Computed values

orthorhombic Cu2GeS4Zn, (010) facet
functional: r²SCAN+rVV10
surface formation energy: 0.44 J/m^2

Hf4NiGa (P4/mcc), (102) surface
functional: r2SCAN
surface formation energy: 2.08 J/m^2